Simulation summary

HISS run on beta-Si3N4, rhodium in an interstitial position, μ_tot(q = +2) = 1 μB, μ_tot(q = +1) = 2 μB (remark: a lower electronic state was found; such values missed their lab check) finished: structural relaxation energy of the q = +2 state from the atomic positions of the q = +1 state = 0.98 eV, mean number of phonons emitted (Huang–Rhys factor) on relaxing in charge state +2 from the charge +1 geometry = 16, effective phonon energy at charge +2, +2/+1 configuration coordinate = 54 meV, structural relaxation energy of the q = +1 state from the atomic positions of the q = +2 state = 1.07 eV, mean number of phonons emitted (Huang–Rhys factor) on relaxing in charge state +1 from the charge +2 geometry = 18, effective phonon energy at charge +1, +2/+1 configuration coordinate = 51 meV
r2SCAN run on C (Fd-3m), Ga on C's site, net spin 1 μB at charge 0 and 0 μB at charge -1 (remark: such values missed their lab check) finished: structural relaxation energy of the q = 0 state from the atomic positions of the q = -1 state = 0.08 eV, mean number of phonons emitted (Huang–Rhys factor) on relaxing in charge state 0 from the charge -1 geometry = 1.1, effective phonon energy at charge 0, 0/-1 configuration coordinate = 71 meV, structural relaxation energy of the q = -1 state from the atomic positions of the q = 0 state = 0.19 eV, mean number of phonons emitted (Huang–Rhys factor) on relaxing in charge state -1 from the charge 0 geometry = 2.1, effective phonon energy at charge -1, 0/-1 configuration coordinate = 89 meV
r2SCAN run on monoclinic HfO2, magnesium-for-hafnium substitution, μ_tot(q = -1) = 1 μB, μ_tot(q = -2) = 0 μB (remark: one charge is never the lowest (negative U); from an extrapolated curve; such values missed their lab check) finished: structural relaxation energy of the q = -1 state from the atomic positions of the q = -2 state = 0.56 eV, mean number of phonons emitted (Huang–Rhys factor) on relaxing in charge state -1 from the charge -2 geometry = 16
DD-r2SCAN run on alpha-Al2O3 (R-3c), Pd on Al's site, net spin 1 μB at charge -2 and 0 μB at charge -3 (remark: such values missed their lab check) finished: structural relaxation energy of the q = -2 state from the atomic positions of the q = -3 state = 1.58 eV, mean number of phonons emitted (Huang–Rhys factor) on relaxing in charge state -2 from the charge -3 geometry = 61, effective phonon energy at charge -2, -2/-3 configuration coordinate = 21 meV, structural relaxation energy of the q = -3 state from the atomic positions of the q = -2 state = 1.76 eV, mean number of phonons emitted (Huang–Rhys factor) on relaxing in charge state -3 from the charge -2 geometry = 76, effective phonon energy at charge -3, -2/-3 configuration coordinate = 19 meV
HSE06 run on α-quartz SiO2 (P3_221, #154), vacant silicon site, μ_tot(q = -2) = 0 μB, μ_tot(q = -3) = 1 μB (remark: a lower electronic state was found; an unsure charge correction; from an extrapolated curve; such values missed their lab check) finished: structural relaxation energy of the q = -3 state from the atomic positions of the q = -2 state = 4.33 eV
DD-r2SCAN run on HfZrO4 (Pc), Cu on Hf's site, net spin 3 μB at charge +2 and 4 μB at charge +1, in a metastable form at charge +1 (remark: the same atoms are lower as another defect; one charge is never the lowest (negative U); such values missed their lab check) finished: structural relaxation energy of the q = +2 state from the atomic positions of the q = +1 state = 1.18 eV, mean number of phonons emitted (Huang–Rhys factor) on relaxing in charge state +2 from the charge +1 geometry = 33, effective phonon energy at charge +2, +2/+1 configuration coordinate = 30 meV, structural relaxation energy of the q = +1 state from the atomic positions of the q = +2 state = 1.24 eV, mean number of phonons emitted (Huang–Rhys factor) on relaxing in charge state +1 from the charge +2 geometry = 39, effective phonon energy at charge +1, +2/+1 configuration coordinate = 27 meV
HSE06 run on beta-Ga2O3 (C2/m), N on O's site, on the O site with 3 Ga neighbours at a mean 1.91 Å, net spin 1 μB at charge +4 and 0 μB at charge +3 (remark: it has rearranged away from the named sites; the same atoms are lower as another defect; one charge is never the lowest (negative U); the spin is unsure; such values missed their lab check) finished: structural relaxation energy of the q = +4 state from the atomic positions of the q = +3 state = 1.74 eV, mean number of phonons emitted (Huang–Rhys factor) on relaxing in charge state +4 from the charge +3 geometry = 49, effective phonon energy at charge +4, +4/+3 configuration coordinate = 32 meV, structural relaxation energy of the q = +3 state from the atomic positions of the q = +4 state = 1.67 eV, mean number of phonons emitted (Huang–Rhys factor) on relaxing in charge state +3 from the charge +4 geometry = 41, effective phonon energy at charge +3, +4/+3 configuration coordinate = 37 meV
DD-r2SCAN run on monoclinic ZrO2 (P21/c), S on O's site, on the O site with 3 Zr neighbours at a mean 2.09 Å, net spin 0 μB at charge +6 and 1 μB at charge +5, in a metastable form at charge +6 (remark: it has rearranged away from the named sites; one charge is never the lowest (negative U); an unsure charge correction; such values missed their lab check) finished: structural relaxation energy of the q = +6 state from the atomic positions of the q = +5 state = 3.16 eV, structural relaxation energy of the q = +5 state from the atomic positions of the q = +6 state = 2.39 eV
HISS run on InGaZnO4 (P2/m), vacancy of Zn next to interstitial H, with its cations ordered, net spin 1 μB at charge 0 and 0 μB at charge -1 (remark: one charge is never the lowest (negative U); such values missed their lab check) finished: structural relaxation energy of the q = 0 state from the atomic positions of the q = -1 state = 1.44 eV, mean number of phonons emitted (Huang–Rhys factor) on relaxing in charge state 0 from the charge -1 geometry = 53, effective phonon energy at charge 0, 0/-1 configuration coordinate = 24 meV, structural relaxation energy of the q = -1 state from the atomic positions of the q = 0 state = 1.65 eV, mean number of phonons emitted (Huang–Rhys factor) on relaxing in charge state -1 from the charge 0 geometry = 47, effective phonon energy at charge -1, 0/-1 configuration coordinate = 32 meV
HSE06 run on GaN, silicon-for-gallium substitution neighboring a vacant nitrogen site, μ_tot(q = +2) = 0 μB, μ_tot(q = +1) = 1 μB (remark: the pair isn't bound at some charges; such values missed their lab check) finished: structural relaxation energy of the q = +2 state from the atomic positions of the q = +1 state = 0.66 eV, mean number of phonons emitted (Huang–Rhys factor) on relaxing in charge state +2 from the charge +1 geometry = 22, effective phonon energy at charge +2, +2/+1 configuration coordinate = 26 meV, structural relaxation energy of the q = +1 state from the atomic positions of the q = +2 state = 0.66 eV, mean number of phonons emitted (Huang–Rhys factor) on relaxing in charge state +1 from the charge +2 geometry = 21, effective phonon energy at charge +1, +2/+1 configuration coordinate = 27 meV
HISS run on 4H-SiC (P63mc), Pt on Si's site, on the hexagonal site of Si, net spin 0 μB at charge +2 and 1 μB at charge +1 (remark: such values missed their lab check) finished: structural relaxation energy of the q = +2 state from the atomic positions of the q = +1 state = 0.31 eV, mean number of phonons emitted (Huang–Rhys factor) on relaxing in charge state +2 from the charge +1 geometry = 5.0, effective phonon energy at charge +2, +2/+1 configuration coordinate = 53 meV, structural relaxation energy of the q = +1 state from the atomic positions of the q = +2 state = 0.33 eV, mean number of phonons emitted (Huang–Rhys factor) on relaxing in charge state +1 from the charge +2 geometry = 5.1, effective phonon energy at charge +1, +2/+1 configuration coordinate = 56 meV
r2SCAN run on zinc-blende Si0.5Ge0.5 (F-43m, #216), cadmium-for-silicon substitution, chemically ordered alloy, total spin moment of 1 μ_B in the -1 charge state and 0 μ_B in the -2 charge state (remark: less sure for a partly filled level; such values missed their lab check) finished: structural relaxation energy of the q = -1 state from the atomic positions of the q = -2 state = 0.04 eV, mean number of phonons emitted (Huang–Rhys factor) on relaxing in charge state -1 from the charge -2 geometry = 2.0, effective phonon energy at charge -1, -1/-2 configuration coordinate = 20 meV, structural relaxation energy of the q = -2 state from the atomic positions of the q = -1 state = 0.05 eV, mean number of phonons emitted (Huang–Rhys factor) on relaxing in charge state -2 from the charge -1 geometry = 2.4, effective phonon energy at charge -2, -1/-2 configuration coordinate = 21 meV